Simulation summary

| formula | symmetry | case | functional | result |
|---|---|---|---|---|
| Ru$_2$CoCuAl$_4$ | - | slab model of the (110) surface, approximately 8 Å thick, with Ag on the outermost Al sites | DFT-PBEsol | avg. NN distance r$_{NN}$ 2.519 Å; thickness between the outermost atoms 8.321 Å; distance from a substituted site to the nearest host atom in the film 2.632 Å |
| monoclinic Sn$_2$Si$_5$C | Cm, monoclinic | (010) face, 7.7 Å slab | DFT-r2SCAN | avg. NN distance r$_{NN}$ 2.154 Å; film thickness measured between the outermost atomic centers 6.816 Å; shortest nearest-neighbor distance 1.773 Å |
| tetragonal K$_2$NaCdF$_6$ | I4/m, tetragonal | (100) face, 6.0 Å slab | DFT-r2SCAN | avg. NN distance r$_{NN}$ 2.198 Å; film thickness measured between the outermost atomic centers 5.286 Å; shortest nearest-neighbor distance 2.054 Å |
| FePd2Zn | - | (110) film, about 8 Å thick, with Ga for the outermost Zn | DFT-PBEsol | avg. NN distance r$_{NN}$ 2.539 Å; thickness between the outermost atoms 6.270 Å; distance from a substituted site to the nearest host atom in the film 2.565 Å |
| trigonal Hf$_2$ZrC$_2$N | P$\bar{3}$m1, trigonal | (10$\bar{1}$0) face, 8.4 Å slab | DFT-r2SCAN | avg. NN distance r$_{NN}$ 2.149 Å; film thickness measured between the outermost atomic centers 7.152 Å; shortest nearest-neighbor distance 2.058 Å |
| monoclinic Sb$_2$Te$_5$ | C2/m, monoclinic | atomically thin sheet, 3 layers thick | rVV10 | avg. NN distance r$_{NN}$ 2.961 Å; thickness between the outermost atoms 18.46 Å; average spacing between adjacent layers 7.021 Å |
| Ti$_4$SiBi$_2$ | - | slab model of the (101) surface, slab thickness of about 9 Å, indexed in the ordered cell, Ti atoms nearest the surface replaced with Zr | DFT-PBEsol | avg. NN distance r$_{NN}$ 2.614 Å; thickness between the outermost atoms 7.879 Å; distance from a substituted site to the nearest host atom in the film 2.586 Å |
| tetragonal BeCN$_2$ | I$\bar{4}$m2, tetragonal | (100) face, 14.8 Å slab | DFT-HSE06 | avg. NN distance r$_{NN}$ 1.336 Å; film thickness measured between the outermost atomic centers 13.80 Å; shortest nearest-neighbor distance 1.171 Å |
| orthorhombic Sn$_2$Se$_3$ | Pnma, orthorhombic | (001) face, 21.4 Å slab | DFT-r2SCAN | avg. NN distance r$_{NN}$ 2.706 Å; film thickness measured between the outermost atomic centers 21.21 Å; shortest nearest-neighbor distance 2.662 Å |
| orthorhombic BaPb$_4$Se$_5$ | Immm, orthorhombic | (010) face, 12.4 Å slab | DFT-HSE06 | avg. NN distance r$_{NN}$ 2.890 Å; film thickness measured between the outermost atomic centers 9.976 Å; shortest nearest-neighbor distance 2.819 Å |
| Cs2TlSb | P21/m | (010) surface, 4.7 Å film | DFT-HSE06 | avg. NN distance r$_{NN}$ 3.269 Å; film thickness measured between the outermost atomic centers 3.802 Å; shortest nearest-neighbor distance 2.744 Å |
| orthorhombic SrZnO$_2$ | Pnma, orthorhombic | (010) face, 5.0 Å slab | DFT-HSE06 | avg. NN distance r$_{NN}$ 1.998 Å; film thickness measured between the outermost atomic centers 3.391 Å; shortest nearest-neighbor distance 1.815 Å |